{"compound": "monoclinic GaAu2NiO6", "space_group": "C2/c, monoclinic", "method": "r2SCAN+U", "elastic constant (C44) [GPa]": 38.5, "elastic constant (C55) [GPa]": 72.0, "elastic constant (C66) [GPa]": 105, "elastic constant (C15) [GPa]": 85.5, "elastic constant (C25) [GPa]": 13.4, "elastic constant (C35) [GPa]": 10.2}
{"compound": "monoclinic ScYC", "space_group": "C2/m, monoclinic", "method": "r2SCAN+rVV10", "elastic constant (C46) [GPa]": -2.1}
{"compound": "orthorhombic Ga2NiHo", "space_group": "Cmcm, orthorhombic", "method": "DFT-r2SCAN", "elastic constant (C11) [GPa]": 191, "elastic constant (C12) [GPa]": 79.0, "elastic constant (C13) [GPa]": 104, "elastic constant (C22) [GPa]": 149, "elastic constant (C23) [GPa]": 47.0, "elastic constant (C33) [GPa]": 175}
{"compound": "orthorhombic SnFeMn", "space_group": "Cmcm, orthorhombic", "method": "DFT-r2SCAN", "elastic constant (C44) [GPa]": 36.0, "elastic constant (C55) [GPa]": 51.6, "elastic constant (C66) [GPa]": 64.4}
{"compound": "Sr2BiPdO6", "space_group": "P21/c", "method": "DFT-r2SCAN", "elastic constant (C46) [GPa]": 1.9}
{"compound": "monoclinic Ta2Sb5S12", "space_group": "C2/m, monoclinic", "method": "r2SCAN+rVV10", "elastic constant (C46) [GPa]": 1.3}
{"compound": "orthorhombic Ga3CuHf4", "space_group": "Pmm2, orthorhombic", "method": "DFT-r2SCAN", "elastic constant (C44) [GPa]": 72.4, "elastic constant (C55) [GPa]": 75.6, "elastic constant (C66) [GPa]": 136}
{"compound": "LiB", "space_group": "P63/mmc", "method": "DFT-r2SCAN", "elastic constant (C11) [GPa]": 108, "elastic constant (C12) [GPa]": 38.2, "elastic constant (C13) [GPa]": -26.9, "elastic constant (C33) [GPa]": 576, "elastic constant (C44) [GPa]": 3.4}
{"compound": "triclinic Hf2Ag3F14", "space_group": "P-1, triclinic", "method": "DFT-r2SCAN", "elastic constant (C24) [GPa]": -5.8, "elastic constant (C25) [GPa]": -2.2, "elastic constant (C26) [GPa]": -19.0, "elastic constant (C34) [GPa]": -13.7, "elastic constant (C35) [GPa]": -16.0, "elastic constant (C36) [GPa]": -1.6}
{"compound": "orthorhombic Zr4N", "space_group": "Cmce, orthorhombic", "method": "DFT-r2SCAN", "elastic constant (C44) [GPa]": 61.2, "elastic constant (C55) [GPa]": 78.0, "elastic constant (C66) [GPa]": 37.8}
{"compound": "monoclinic barium germanate", "space_group": "C2/c, monoclinic", "method": "DFT-r2SCAN", "elastic constant (C11) [GPa]": 141, "elastic constant (C12) [GPa]": 62.3, "elastic constant (C13) [GPa]": 62.4, "elastic constant (C22) [GPa]": 108, "elastic constant (C23) [GPa]": 61.0, "elastic constant (C33) [GPa]": 81.2}
{"compound": "monoclinic IrNi8Co2", "space_group": "C2/m, monoclinic", "method": "DFT-r2SCAN", "elastic constant (C46) [GPa]": -6.5}